DFT results

crystal	space group	system	theory	direction-averaged surface stress (tensile positive) [N/m]
BiSbO3(1 0 0) slab	Pnnm, orthorhombic	outermost layer Bi, subsurface Sb	r²SCAN+rVV10	0.0
ZnTa2O6	Pbcn	(001) surface, ending in 2 O over O	r2SCAN	-1.8
DyZn2(1 0 1) slab	Imma, orthorhombic	outermost layer 2 Zn, subsurface Dy	r2SCAN	0.8
FeGaAl(0 1 0) slab	Pmmm, orthorhombic	outermost layer half a plane of Ga, subsurface FeAl	r2SCAN	1.1
CaSn4Te5(1 1 2) slab	I4/mmm, tetragonal	outermost layer half a plane of CaTe, subsurface SnTe	r²SCAN+rVV10	-0.1
Ag6SbF12	R-3	(10-11) surface, ending in F over AgF	r2SCAN	0.0
B2 ScAl	Pm-3m	(111) surface, ending in half a plane of Al over Sc	r2SCAN	1.6
Ba6Sn2NF(1 1 0) slab	Fm-3m, cubic	outermost layer 2 Ba, subsurface Ba2Sn2NF	r²SCAN+rVV10	0.2
AlTiN2(1 0 0) slab	P4/mmm, tetragonal	outermost layer half a plane of TiN, subsurface AlN	r2SCAN	1.9
LaRhF6(01-12) slab	R-3, rhombohedral	outermost layer F, subsurface 2 F	r2SCAN	1.4
Sn2O3(1 0 -1) slab	C2/m, monoclinic	outermost layer O, subsurface SnO	r²SCAN+rVV10	0.1
MgCd4Se5(11-20) slab	R3m, rhombohedral	outermost layer MgCd4Se5, subsurface MgCd4Se5	r²SCAN+rVV10	0.3